DFT results

Formula & System & Method & Remark & Arrhenius activation energy of molecular desorption at 250 °C [eV] & lg(k$_{des}$/s⁻¹), molecular desorption, T = 150 °C & lg(k$_{des}$/s⁻¹), molecular desorption, T = 250 °C & lg(k$_{des}$/s⁻¹), molecular desorption, T = 350 °C & lg(k$_{des}$/s⁻¹), molecular desorption, T = 450 °C \\
\hline
amorphous SiO$_{2}$ with 4.1×10¹⁴ OH/cm² & butylamine adsorbed, 1.45 nm² surface unit cell & transition-state theory on HSE06-D3(BJ)//r2SCAN+rVV10 & not checked against measurements; one patch of a glass that a learned potential made; the slab has a lower form & 1.30 & 2.9 & 5.8 & 7.8 & 9.2 \\